| Compound | Space group | System | Functional | Remark | Result |
|---|---|---|---|---|---|
| BN | F-43m | Cl migration by the interstitial mechanism, path: the lowest for long-range travel, charge +1 | r²SCAN | not checked against measurements | migration barrier at a hydrostatic volume change of -1.5% 2.903 eV; migration barrier at a hydrostatic volume change of +1.5% 2.998 eV; migration barrier at -2% biaxial strain in the (001) plane in the most favourable orientation 3.398 eV; migration barrier at +2% biaxial strain in the (001) plane in the most favourable orientation 3.124 eV; migration barrier at -1% strain under uniaxial stress along [110] in the most favourable orientation 2.908 eV; migration barrier at +1% strain under uniaxial stress along [110] in the most favourable orientation 2.952 eV |
| cubic scandium(III) oxide | Ia3̄ | As atom occupying a Sc lattice site, Wyckoff 8a site with 6 O neighbours, mean distance 2.12 Å, chemical potentials set to the elemental phases | rev-vdW-DF2 with HSE06 band edges | not checked against measurements | formation energy with Fermi level in mid gap 7.11 eV; most stable charge with Fermi level in mid gap 0.00 e |